Computed values

formula  space group  system  functional  remark  surface energy [J/m2]
Pb2SSe2Sn(100) surface  Imm2, orthorhombic  4.2 Å thick layer  SCAN  doubtful: it includes the strain energy of another functional's geometry  0.21
CsI4(001) surface  P2_1/c, monoclinic  20.4 Å thick layer  PET-MAD-S 1.6 (machine-learned potential)  -  0.09
Ti3WNi2  P4/mmm  (110) surface, 4.4 Å film  EAM (force field)  -  1.72
CdSe(100) surface  Pmmn, orthorhombic  8.6 Å thick layer  MACE-MPA-0 (machine-learned potential)  -  0.23
orthorhombic perovskite CaIrO3(001) surface  -  10.5 Å thick layer  GGA-PBEsol  -  1.54
S2Sc6Se3Si(010) surface  C2/m, monoclinic  16.8 Å thick layer  LDA  doubtful: it includes the strain energy of another functional's geometry  1.20
Pt2B  P63/mmc  (10-11) surface, 4.9 Å film  PET-OMat-S (machine-learned potential)  -  0.92
AgHfZr(110) surface  I4mm, tetragonal  6.8 Å thick layer  rev-vdW-DF2  doubtful: it includes the strain energy of another functional's geometry  2.03
Cs2PbS4Zn2(010) surface  C2/m, monoclinic  8.1 Å thick layer  HSE03+SOC  doubtful: it includes the strain energy of another functional's geometry  0.25
Ti5VRh6  Immm  (001) surface, 6.0 Å film  GGA-PBEsol  -  2.38
AlBaFSi(100) surface  P4/nmm, tetragonal  16.8 Å thick layer  SevenNet-l3i5 (machine-learned potential)  -  0.54
MgRhCuSn  F-43m  (110) surface, 6.7 Å film  r²SCAN  -  1.04
CoNi2Si5V(010) surface  Imm2, orthorhombic  5.7 Å thick layer  LDA  doubtful: it includes the strain energy of another functional's geometry  2.10
Br5ClCs2Ti(100) surface  I4mm, tetragonal  11.2 Å thick layer  r²SCAN  -  0.11
Cr2FeS4(001) surface  C2/m, monoclinic  15.3 Å thick layer  r²SCAN  -  -0.08
AuGaS2  Cc  (010) surface, 4.2 Å film  PET-MAD-S 1.6+D3(BJ) (machine-learned potential)  -  0.15